First-principles data

Calculations on triclinic Cs2In2(Te4O10)(TeO3)2 [#2] with HSE06 hybrid DFT yield a static relative permittivity of 10. With r2SCAN meta-GGA, we obtain for monoclinic NaLi(NO3)2 [#14] a static relative permittivity of 7.